First-principles data

| Formula | Space group | Case | Theory | Strain energy E$_s$ [meV per atom] | Average in-plane stress (σ$_{xx}$ + σ$_{yy}$)/2 (tensile > 0) [GPa] |
|---|---|---|---|---|---|
| GaIn$_4$P$_3$Sb$_2$ | R3m | (11-20) biaxial strain, ε = -3% | DFT-PBEsol | 16.36 | -3.176 |
| paraelectric lithium niobate | R-3c | (0001) biaxial strain, ε = +1.5% | DFT (LDA) | 3.805 | 4.225 |